Al<sub>3</sub>Ta (tantalum trialuminide) (I4/mmm, #139), (112) surface plane, axes: 3.8 × 3.8 × 8.6 Å by rev-vdW-DF2 (remark: not checked against measurements) -> surface energy 1.81 J/m^2
zincblende boron phosphide (F-43m, #216), cobalt in an interstitial position (Co<sub>i</sub>) by HSE06 hybrid DFT (remark: a lower state may be missing; less sure for a partly filled d or f shell; this method missed its lab check) -> (+/0) defect level above the top of the valence band 1.16 eV, donor ionization energy (+/0) 0.80 eV
gaseous Rh(O)H, name: hydridooxorhodium by binary-encounter-Bethe (BEB) theory on Hartree-Fock orbitals with an ωB97M-V threshold (remark: not checked against measurements; Hartree-Fock's electronic state may differ from DFT's) -> peak electron-impact TICS 6.91 Å², incident electron energy at maximum ionization cross section 86 eV
gas-phase dissociative ionization e⁻ + ZnMe(OSiH3) → Zn(OSiH3)⁺ + CH3 + 2 e⁻ by CCSD(T)//ωB97X-D3(BJ) (remark: not checked against measurements) -> thermodynamic energy threshold E<sub>thr</sub> at 0 K 12.05 eV
bare (0001) face of ruthenium, reaction Hf(NMe2)4 → C8H23HfN4* + H* (by C-H scission; Hf(NMe2)4 = tetrakis(dimethylamido)hafnium) at a full inhibitor layer of diethyl sulfide (bound by Et2S → C2H5S* + C2H5*; 2.5 per nm²), less one molecule per cell,, in-plane cell area 1.57 nm² by optB88-vdW//r²SCAN+rVV10 (remark: not checked against measurements; no path to this product was searched; the inhibitors move aside, over an unknown barrier) -> ΔE<sub>rxn</sub> (separated reactants → adsorbed products) -1.61 eV
bare Si(100) slab with p(2×2) dimer buckling, surface Si atom (bonded to 4 Si, and to Hf of the adsorbate; 1.5 Å below the adsorbate-free surface's top heavy atom) beside the adsorbed product of the step HfCp(NMe2)3 → Hf(C5H5)(NMe2)2* + NMe2*, adsorbed at an areal density of 0.85/nm² by HSE06 ΔSCF on r²SCAN+rVV10 geometries (remark: its lab check passed, but had no case like this; the product may have lower forms) -> Si 2p3/2 core-electron binding energy (CEBE) from the adsorbate-free substrate's vacuum level on a scale anchored to one measured line 104.49 eV, silicon 2p3/2 core-electron binding energy shift (ΔCEBE) from the same level in the substrate 0.20 eV
gaseous In(NHtBu), name: (tert-butylamido)indium by ωB97M-V//ωB97X-D3(BJ) (remark: not checked against measurements) -> adiabatic electron affinity (EA_a) 0.06 eV
Re (rhenium) (P6<sub>3</sub>/mmc, #194), silicon on a lattice site (SiRe) by r2SCAN meta-GGA (remark: not checked against measurements) -> E<sub>sol</sub>(Si) vs. bulk Si -0.08 eV
bare (110) face of NiAl, Cl atom (bonded to Al and 2 Ni of the surface) of reacted SOCl2 (split into OS (on Al and Ni) and 2 × Cl (on Al and Ni)), adsorbed at an areal density of 1.08/nm² by r²SCAN ΔSCF on r²SCAN+rVV10 geometries (remark: not checked against measurements; other products may be lower) -> Cl 2p3/2 binding energy shift relative to Cl bonded to S in gas-phase SOCl<sub>2</sub> (work function of the adsorbate-free surface added) -2.75 eV, initial-state contribution to the Cl 2p3/2 core-level shift relative to Cl bonded to S in gas-phase SOCl<sub>2</sub>, with the work function of the adsorbate-free surface added 0.07 eV, Cl 2p3/2 final-state shift (screening part only) vs. S-bonded Cl in SOCl<sub>2</sub>(g), after adding the adsorbate-free surface work function -2.82 eV
gas-phase dissociation AcOEt → OAc + C2H5, parent molecule: ethyl acetate by ωB97M-V//ωB97X-D3(BJ) (remark: not checked against measurements) -> bond dissociation energy at 0 K 3.83 eV
a Si dangling bond (backed by two C and one N) near the interface of nitrided SiO2 on 4H-SiC(11-20), 0.6 Å into the 4H-SiC from interface 1, total charge 0, reaction: Si-H → bare Si + H on a nearby anion by RPBE + transition-state theory with a kT/h prefactor (remark: one path at one site in one model; the same calculation in HSE06 missed its lab check) -> lg(k<sub>f</sub>/s⁻¹), ZPE-corrected, at 125 °C -19.7, lg(k<sub>f</sub>/s⁻¹), ZPE-corrected, at 400 °C -6.1
gas-phase reaction BCl(OH)2 → BCl(OH) + OH by ωB97M-V//PBE0-D3(BJ) (remark: not checked against measurements) -> bond dissociation enthalpy at 298 K 619.1 kJ/mol, reaction Gibbs free energy at 298 K and 1 bar 569 kJ/mol, reaction Gibbs free energy at 500 K and 1 bar 534 kJ/mol, reaction Gibbs free energy at 700 K and 1 bar 500 kJ/mol
gas-phase reaction Si(OH)(OtBu)3 → Si(OH)(OtBu)2 + OtBu by ωB97M(2)//PBE0-D3(BJ) (remark: not checked against measurements) -> bond dissociation enthalpy at 298 K 531.1 kJ/mol
gaseous PMe2(OtBu), name: (tert-butoxy)dimethylphosphine by r²SCAN-D4//ωB97X-D3(BJ) (remark: not checked against measurements) -> vertical ionization potential 7.97 eV, AIE 7.21 eV
single Ag atom on free-standing monolayer 1H-MoSe<sub>2</sub> with a single Mo vacancy, in its adsorbed configuration by r²SCAN+rVV10 (remark: this method missed its lab check) -> distance of the atom from the monolayer mid-plane 0.04 angstrom
bare (111) face of copper, reaction Si(nBu)(OH)3 → Si(nBu)(OH)2* + OH* (Si(nBu)(OH)3 = butyltrihydroxysilane), in-plane cell area 0.88 nm² by RPBE//r²SCAN+rVV10 (remark: r2SCAN+rVV10 missed its lab check on barriers) -> apparent activation energy relative to the separated reactants 2.23 eV
orthorhombic antipolar ZrO<sub>2</sub> (space group No. 61, Pbca) containing yttrium on 6.25% of its cation sites and charge-balancing oxygen vacancies on 1.56% of its O sites, on a (111) polar-phase template at -3% epitaxial strain, in its own energetically favored orientation, one Zr<sub>30</sub>Y<sub>2</sub>O<sub>63</sub> quasirandom configuration by HSE06 on r²SCAN+rVV10 geometries (remark: not checked against measurements) -> calculated band-gap energy (counting any defect levels) 4.71 eV
bare (110) face of molybdenum, reaction Hf(NMe2)4 → Hf(NMe2)3* + NMe2* (Hf(NMe2)4 = tetrakis(dimethylamido)hafnium) at a full inhibitor layer of acetylacetone (enol) (bound by Hacac → C5H7O2* + ½ H2; 3.3 per nm²), 1.54 nm² slab cell, gas phase at 10 Pa by transition-state theory on r²SCAN+rVV10 (remark: not checked against measurements; from a constrained structure, not a true saddle; the final products' energy is unknown; the inhibitors move aside, over an unknown barrier; with estimated vibrations) -> log10 of the net turnover frequency in s⁻¹ at 150 °C, neglecting competing reactions -53.8, log10 of the net turnover frequency in s⁻¹ at 250 °C, neglecting competing reactions -44.7, log10 of the net turnover frequency in s⁻¹ at 350 °C, neglecting competing reactions -38.5
NH<sub>3</sub> on the clean rutile GeO<sub>2</sub>(110) surface, adsorbed without dissociation, 0.93/nm² by rev-vdW-DF2//r²SCAN+rVV10 (remark: depends on the slab's thickness) -> electronic adsorption energy ΔE<sub>ads</sub>, exothermic negative -1.73 eV
atomic Br adsorbed on Mo/N-terminated β-Mo2N(001) by optB88-vdW//rev-vdW-DF2 (remark: the same calculation in rev-vdW-DF2 missed its lab check on binding energies) -> G<sub>ads</sub> (harmonic), 10 Pa, 200 °C -3.00 eV, G<sub>ads</sub> (harmonic), 10 Pa, 300 °C -2.80 eV, G<sub>ads</sub> (harmonic), 10 Pa, 400 °C -2.60 eV
gas-phase reaction [In(NH2)3]2 → 2 In(NH2)3 by r²SCAN-D4//PBE0-D3(BJ) (remark: not checked against measurements) -> 298 K dissociation enthalpy 192.8 kJ/mol
Mo3Te4 (R-3), r2SCAN structure by LAK + Boltzmann transport with a constant mean free path (remark: not checked against measurements) -> Δρ<sub>⊥</sub>/ρ<sub>0</sub> (orbital, averaged over three axes, Bλ = 100 T·nm) 6.0 %, Δρ<sub>⊥</sub>/ρ<sub>0</sub> (orbital, averaged over three axes, Bλ = 1000 T·nm) 130 %, orbital Δρ/ρ (B ∥ I, three-axis average, Bℓ = 100 T nm) 3.1 %, orbital Δρ/ρ (B ∥ I, three-axis average, Bℓ = 1000 T nm) 49 %
a-SiO<sub>2</sub> (4.1 OH/nm²), reaction OH* + PhCOOH → C7H5O2* + H2O (PhCOOH = benzoic acid), 1.45 nm² slab cell, gas phase at 10 Pa by transition-state theory on r²SCAN+rVV10 (remark: not checked against measurements; one patch of a glass that a learned potential made; the slab has a lower form; with estimated vibrations) -> activation energy from the local Arrhenius slope for gaseous product desorption at 250 °C 0.59 eV, lg(A/s⁻¹), desorption of the gaseous product, T = 250 °C 15.4, log10 k<sub>des</sub> (k<sub>des</sub> in s⁻¹) for the gaseous product at 250 °C 9.7
ZnTe (zinc telluride) (F-43m, #216), shear displacement of 1/2[110] across the (001) slip plane, cut between adjacent atomic planes with a spacing of 1.53 Å by HSE06 on r²SCAN geometries (remark: not checked against measurements) -> unstable stacking-fault energy, also relaxed sideways 1358 mJ/m²
the reaction Al(CH3CH(CH2)CH3)3* + ScCl3* → Al(CH3CH(CH2)CH3)3Cl* + ScCl2* on Al/Sc-terminated Al3Sc(111) by harmonic transition-state theory on optB88-vdW//rev-vdW-DF2 (remark: the same calculation in rev-vdW-DF2 missed its lab check on barriers; only an estimate, as no saddle converged) -> log10 of the forward rate constant in s⁻¹ at 200 °C, per site at unit coverages 0.8, log10 of the forward rate constant in s⁻¹ at 300 °C, per site at unit coverages 2.8, log10 of the forward rate constant in s⁻¹ at 400 °C, per site at unit coverages 4.2, log10 of the reverse reaction rate per site in s⁻¹ at unit coverages and 300 °C 11.6
gaseous IF7⁻, doublet, anion of: iodine heptafluoride by ωB97X-D3(BJ) -> q<sub>Hirshfeld</sub>(I) 0.92 e, least positive Hirshfeld partial charge among the fluorine atoms -0.31 e, maximum Hirshfeld atomic charge q<sub>max</sub>(F) -0.26 e, Hirshfeld ρ<sub>s</sub>(I) 0.16, least positive Hirshfeld spin population of any fluorine atom 0.07, highest F Hirshfeld spin population 0.17
COS adsorbed on bare RuAl(110), coverage 1.00 per nm², reacted: split into CO (on Ru) and S (on Al and Ru), 1 S-C bond opened by rev-vdW-DF2 (remark: the same calculation in r2SCAN+rVV10 missed its lab check; other products may be lower) -> adsorption energy with surface reaction, referenced to the gas-phase molecule (exothermic negative) -3.95 eV
regular Si-Si bond with added 2 H near the interface of SiO2 on Si(001) (model 2), distance from interface 1 into the Si: 1.9 Å by r2SCAN meta-GGA (remark: one site in one model; the defect moves or rebonds away from this site; not checked against measurements) -> E<sub>B</sub> (positive = exothermic binding) from 2 atomic H, same charge 0 on both sides of the reaction 4.77 eV, binding energy (positive if bound) relative to 2 free H atoms (Fermi level at the VBM of Si) 4.77 eV, binding energy (positive if bound) relative to 2 free H atoms (Fermi level at mid-gap of Si) 4.77 eV, binding energy (positive if bound) relative to 2 free H atoms (Fermi level at the CBM of Si) 4.77 eV
gas-phase reaction TiCl3(OEt) → TiCl3(OH) + C2H4 by ωB97M-V//PBE0-D3(BJ) (remark: not checked against measurements) -> one-step enthalpy of the transition state relative to the reactants at 298 K 228.5 kJ/mol, ΔG^‡ for one step at 298 K, 1 bar 227 kJ/mol, ΔG^‡ for one step at 500 K, 1 bar 226 kJ/mol, ΔG^‡ for one step at 700 K, 1 bar 224 kJ/mol
cobalt–rubidium neutral-atom pair in isolation, lowest electronic state found, unrestricted calculation by scalar-relativistic PBE0 (remark: unlike r2SCAN's) -> excess of α over β electrons at an interatomic distance of 1.6 Å 2
gas-phase ion-pair formation e⁻ + Mo(tBu)Cl5 → MoCl5⁻ + tBu⁺ + e⁻ by ωB97M-V//ωB97X-D3(BJ) (remark: not checked against measurements; far from the other functionals; the neutral has a lower form) -> thermodynamic energy threshold E<sub>thr</sub> at 0 K 2.29 eV
amorphous In-Ga-Zn oxide (In:Ga:Zn = 1:2:1), O atom (bonded to 3 Ga; 2.92 Å from the defect) at an O vacancy (charge 0; the missing O was bonded to 3 Ga; nearest metals Ga at 1.6 Å, Ga at 1.8 Å, Ga at 2.4 Å, Zn at 2.7 Å and Ga at 3.5 Å) by HSE06 on r²SCAN geometries (remark: such values missed their lab check; a learned potential made the glass) -> ¹⁷O NMR quadrupolar coupling parameter C_Q 5.49 MHz